First-principles data

crystal, system, method, H···Br separation in the nascent bond [Å], Mayer bond order (MBO) of the H–Br bond being formed
gas-phase TS for protolytic formation of BBr₂N(CH₃)₂ from BBr₃ and HN(CH₃)₂ with release of HBr, reaction path with 2S+1 = 1, ωB97X-D3(BJ), 1.85, 0.48